Calculated properties

| compound | symmetry | functional | remark | energy of mixing from LiBeP and AgBeP in the P4/nmm structure [meV/atom] |
|---|---|---|---|---|
| LiAg₃Be₄P₄ | I4mm, no. 107 | optB88-vdW | doubtful: it includes the strain energy of another functional's geometry | 0.116 |
| LiAgBe₂P₂ | P4mm, no. 99 | PET-OMat-S (machine-learned potential) | - | -7.999 |